Simulation summary

According to GGA-PBEsol, Sr2CaYMg8Pt4 (Cm) has a volume of 22.8 Å³ per atom.
According to r²SCAN, the (001) surface of Ba4PtP (C2/c) (12.7 Å film) has a calculated band gap of 0.00 eV.
At the WC level, H_i⁰ in Mg2ScPd3 (P4/mmm) (relative to the pure elements, supercell of 24 atoms) (remark: doubtful: it includes the strain energy of another functional's geometry) shows a formation energy of -0.36 eV.
At the MACE-MPA-0+D3(BJ) (machine-learned potential) level, Be2Ge2PSbAs2 (C2) shows a transverse speed of sound in a polycrystal of 2.797 km/s and an elastic Debye temperature of 342.5 K.
At the r2SCAN+D3(BJ)-ATM level, the (010) facet of KNaTl2O2 (Cm) (slab thickness = 7.1 Å) shows a surface energy of 0.38 J/m².
At the r²SCAN level, Mg3Y3AgCuZn (P-6) shows a density of states within about 0.4 eV of the Fermi level of 0.778 states/eV per atom.
According to LDA+U, Fe2AsPSe2 (P2_1) has a calculated band gap of 0.52 eV.
At the r²SCAN level, In substituting for Al in FeGa4Al (I4/mcm) (1 in 4) (remark: doubtful: it includes the strain energy of another functional's geometry) shows a substitution energy of 0.92 eV.
At the PBEsol+U level, NdRh2B2C (I4/mmm) shows a calculated band gap of 0.00 eV.
At the TASK level, KTlCl2 (Fm-3m) shows a mean electron effective mass of 0.65 electron masses.
At the HSE level, the (110) facet of ZrAg4 (I4/m) (slab thickness = 13.9 Å) (remark: doubtful: it includes the strain energy of another functional's geometry) shows a surface energy of 1.19 J/m².
At the HSE level, a neutral O vacancy (site 2 of 7) in Na2S2O7 (P-1) (44-atom cell) shows a calculated widest gap near the Fermi level of 6.598 eV and a calculated gap between filled and empty levels of 6.598 eV.
According to evGW0@r2SCAN, SnGe3S2Te2 (Cm) has a calculated band gap of 0.38 eV.
At the GGA-PBEsol level, Ti3Fe2In (P4/mmm) shows a density of states within about 0.4 eV of the Fermi level of 0.707 states/eV per atom.
According to HSE, the (100) facet of CaPtH4 (Immm) (slab thickness = 9.6 Å) has an ionization potential of 5.69 eV.
According to HSE, the (110) facet of Sc5Al3 (P4/mmm) (slab thickness = 8.8 Å) has a work function of 3.30 eV.